Computed values

[HSE06 on r2SCAN+rVV10 geometries] proton bound to oxygen at the 180-degree domain wall on (100) in polar orthorhombic (Pca21) Hf0.5Zr0.5O2, with the tetragonal pattern reversed and the polar layers in register, cations ordered in planes that alternate along c, charge +1, defect at (0.25, 0.75, 0.25) of the non-polar parent's cell, 3-fold O site, one defect per 51 Å² of wall (remark: not checked against measurements; uncorrected for its images' field, which can attract the wall): E_bind (defect–wall, positive when attractive) = 0.378 eV, defect energy offset between the two domains, magnitude = 0.004 eV